DFT results

MgCu2Sr2O2Se2 in I4/mmm / PBEsol / elastic stiffness coefficient c33: 103.9 GPa / elastic stiffness coefficient c44: 33.99 GPa / isotropic Poisson ratio (VRH): 0.266 / polycrystalline longitudinal sound velocity: 4.908 km s⁻¹ / S-wave velocity of the polycrystalline material: 2.772 km s⁻¹ / elastic Debye temperature θ_D: 361.6 K
TlCuPdZr in F-43m / OFR2 / volume per atom: 17.2 Å3/atom